Q: What does r2SCAN give for a neutral scandium vacancy (VSc) in wolframite-type scandium orthoniobate (#13) (Sc-rich limit)?
A: The formation energy is 13.95 eV.

Task: estimate the r2SCAN result for a neutral Li vacancy in Li6Mn2O7 (P-1) (Li-rich).
Answer: formation energy 4.26 eV

Q: What does r2SCAN give for a neutral oxygen vacancy (VO) in Nd₂MnGaO₆ (neodymium manganese gallium oxide) (#14) (O-rich limit)?
A: The formation energy is 4.81 eV.

Q: What does r2SCAN give for a neutral Al vacancy in Ba3Al2P4 (Pnma) (Al-rich)?
A: The formation energy is 4.02 eV.